A surface Si atom (bonded to 3 O, and to O of the adsorbate; 1.0 Å below the adsorbate-free surface's top heavy atom) beside reacted HCHO (turned into CH3O2 (with OH from the slab, on Si)) on (0001) surface of α-quartz (SiO₂) with 9.7 geminal silanol groups per nm² (θ = 0.70 nm⁻²) was studied in r²SCAN+rVV10 (remark: other products may be lower), where its shortest bond length Si-O equals 1.61 Å, its longest bond length Si-O equals 1.62 Å and its bond length Si-O (to the adsorbate) equals 1.64 Å.